Computed values

1. adsorbate-free Cu(111) surface, ordered monolayer of the phosphonic acid C6H7O3P (R-PO(OH)2 → RPO3H* + ½ H2, R = phenyl), grafting density 5.21 molecules/nm², 2 per simulation cell: rev-vdW-DF2 (remark: not checked against measurements) average reaction energy per adsorbate (uncoated surface and gas as reference, negative = favourable) -1.19 eV, ΔE_rxn per unit area (vs uncoated surface + gas, negative if exothermic) -6.2 eV/nm², work function of the bare surface 5.07 eV